ZnInGeN3 [Cc] by PET-OMAD-S (machine-learned potential) (remark: without LO-TO splitting) -> highest Γ-point phonon frequency 721 1/cm